Computed values

wurtzite GaAs (+3% biaxial (0001) strain at constant perpendicular cell length) was studied in hybrid DFT (HSE06), where its calculated E_gap equals 0.6 eV. In experiments on unstrained GaAs (phase not stated), the band gap is 1.43 eV (near room temperature).
AlB2N3 (P63/mmc, no. 194) was studied in hybrid DFT (HSE06), where its calculated E_gap equals 3.7 eV.
Au3In2Sb5 (R3m, no. 160) was studied in DFT-PBE, where its calculated E_gap equals 0.0 eV.
Within HSE06@PBE, RuO4 (C2/c, no. 15) (at 4 GPa) is found to have a calculated E_gap of 3.4 eV.